DFT results

* gallium(III) nitride, H_N center, neutral charge state, relaxed off-site H, interstitial-vacancy-like configuration: hybrid DFT (HSE06) (remark: from a small supercell, whose images affect the defect strongly) on-site force constant of H (softest direction) 2.1 eV/Å², on-site force constant of H (intermediate direction) 2.4 eV/Å², on-site force constant of H (stiffest direction) 11.2 eV/Å²
* magnesia, H_O center, net charge +1 e: hybrid DFT (HSE06) on-site force constant of H (in any direction) 3.6 eV/Å²
* diamond (carbon), H_C center, charge state +1, H relaxed off-center: DFT (PBEsol) (remark: from a small supercell, whose images affect the defect strongly) on-site force constant of H (softest direction) 5.9 eV/Å², on-site force constant of H (intermediate direction) 5.9 eV/Å², on-site force constant of H (stiffest direction) 36.6 eV/Å²
* indium(III) nitride, H_N center, net charge +2 e: DFT (r2SCAN) (remark: rough, as an atom is too loosely held to be harmonic) on-site force constant of H (softest direction) 1.1 eV/Å², on-site force constant of H (intermediate direction) 1.1 eV/Å², on-site force constant of H (stiffest direction) 1.3 eV/Å²